Simulation summary

Q: What does PBEsol, with the gap widened to HSE06's give for rhombohedral Au3K3Sb2 (R-3m, #166) (carriers: electrons)?
A: The electronic dielectric constant with a scissor shift to the HSE06 band gap is 10.3 and the static dielectric constant with the band gap corrected to the HSE06 value is 18.2.

Q: What does r²SCAN+rVV10 give for tetragonal InNZn (P4/nmm, #129)?
A: The width of the energy window where the principal components of Re ε differ in sign is 1.06 eV, the chroma √(a*² + b*²) is 8, the CIE 1976 lightness (L*) is 71, the a* is 6, the b* (yellowness/blueness) is 5 and the lowest principal plasma energy is 1.32 eV.

Q: What does DFT-PBEsol give for CaPaPt2P2 (P-3m1)?
A: The computed E_gap is 0.00 eV.

Task: estimate the r²SCAN+rVV10 result for trigonal As2ILiO3 (P321, #150).
Answer: computed E_gap 2.68 eV

Task: estimate the DFT-r2SCAN result for hexagonal RuSc3Te2Y3 (P-62m, #189).
Answer: largest atomic magnetic moment 0.13 μB, saturation magnetization 0.04 T, absolute value of the spin polarization at E_F 10 % and ferromagnetic stabilization energy relative to the lowest competing magnetic order 6 meV per magnetic atom

Task: estimate the the Bethe-Salpeter equation (on r²SCAN's bands) result for Ba3AgS3Cl (R3m).
Answer: BSE-calculated electron–hole binding energy of the lowest-lying spin-singlet exciton 0.362 eV and energy separation from S_1 to the first bright excitonic state 0.000 meV

Task: estimate the DFT-r2SCAN result for rhombohedral H5Na2Ta (R-3m, #166).
Answer: density ρ 4.85 g/cc, E_hull (compound itself excluded from the hull) 46 meV atom⁻¹, cohesive energy per atom 2.92 eV atom⁻¹ and DOS(E_F) 0.13 per eV per atom

Task: estimate the DFT-r2SCAN result for orthorhombic Ge3La3Ru2 (Cmcm, #63).
Answer: net spin moment 0.00 μB per atom

Q: What does DFT-HSE06 give for tetragonal CsHO5Ta2 (I41md, #109)?
A: The computed E_gap is 4.71 eV.

Q: What does DFT-r2SCAN give for hexagonal GeNaP (P63mc, #186)?
A: The density ρ is 3.26 g/cc and the E_hull (compound itself excluded from the hull) is -23 meV atom⁻¹.

Task: estimate the DFT-r2SCAN result for rhombohedral Ba3Bi2Pd2S (R-3m, #166).
Answer: density ρ 6.90 g/cc, E_hull (compound itself excluded from the hull) 10 meV atom⁻¹, cohesive energy per atom 3.97 eV atom⁻¹ and DOS(E_F) 0.52 per eV per atom

Task: estimate the DFT-r2SCAN result for orthorhombic BBe2LiS4 (Pmn21, #31).
Answer: piezoelectric coefficient e_33 along the direction of its maximum 0.07 C/m², d_33,max 0.5 pC/N, maximum piezoelectric voltage constant g_33 8.7 mV m/N, largest shear piezoelectric strain constant 1.4 pC/N, hydrostatic charge constant (d_h) 0.5 pC/N and maximum thickness-mode coupling k_t² for longitudinal bulk acoustic waves 0.1 %

Q: What does DFT-PBEsol give for cubic LiTl (Pm-3m, #221)?
A: The e-ph-limited resistivity at 300 K, minimised over current direction is 10.53 uOhm cm, the resistivity anisotropy ρ_max/ρ_min is 1.00, the resistivity due to phonon scattering at 77 K, calculated with Ziman's formula is 2.27 uOhm cm, the relative temperature coefficient of the electron-phonon resistivity, d(ln ρ)/dT, at 300 K is 0.35 % per K, the electron mean free time in the Drude model at 300 K is 6.0 fs and the plasma frequency (PBEsol) is 8.78 eV.

Task: estimate the DFT-r2SCAN result for tetragonal Ba2CsN8Nb4 (I4/mmm, #139).
Answer: density ρ 5.44 g/cc, E_hull (compound itself excluded from the hull) 97 meV atom⁻¹, cohesive energy per atom 5.66 eV atom⁻¹ and DOS(E_F) 0.16 per eV per atom

Task: estimate the DFT-r2SCAN result for RhB (P63/mmc).
Answer: V/N 10.1 Å3/atom

Q: What does DFT-r2SCAN give for cubic AuGa4 (Im-3m, #229)?
A: The net spin moment is 0.00 μB per atom.

Q: What does DFT-r2SCAN give for monoclinic AgInPb2S4 (C2/m, #12) (remark: without LO-TO splitting)?
A: The top zone-centre optical mode is 267 cm-1.

Task: estimate the DFT-r2SCAN result for Li4ZrPt3Au2 (P4/mmm).
Answer: ⟨ε_2^inter⟩ (λ = 800–2500 nm) 36.1, ⟨σ_abs⟩/V over the 700–1350 nm band for a small sphere in H₂O 5.4 μm² per μm³ and ⟨σ_abs⟩/V over the 400–700 nm band for a small sphere in H₂O 19.5 μm² per μm³

Task: estimate the linear response in PBEsol result for hexagonal PPtSr (P63/mmc, #194).
Answer: EPC constant λ 0.65

Task: estimate the r²SCAN+rVV10 result for cubic BaO3Po (Pm-3m, #221).
Answer: net spin moment 0.00 μB per atom

Q: What does r²SCAN, for the best-conducting or the mean polarisation give for Y4PdAg3 (Im-3m) (remark: above a zero of ε1 at 2.77 eV that is too damped to count)?
A: The E_pl of the lowest plasmon mode (best-conducting or average polarization) is 11.52 eV.

Task: estimate the PBEsol, quasi-harmonic to first order result for cubic ordered Ba0.875Ca0.125 (Im-3m, #229).
Answer: direction-averaged linear CTE at 300 K from PBEsol 20.4 ×10⁻⁶ K⁻¹, average Grüneisen parameter at 300 K (PBEsol) 0.77 and thermal pressure coefficient αK_T at 300 K (PBEsol) 0.59 MPa/K

Task: estimate the r²SCAN+rVV10 result for orthorhombic BaH2Rh (Cmcm, #63).
Answer: V/N 16.6 Å3/atom

Q: What does DFT-r2SCAN give for trigonal Cu7Li11Sb2 (P-3m1, #164)?
A: The V/N is 15.4 Å3/atom.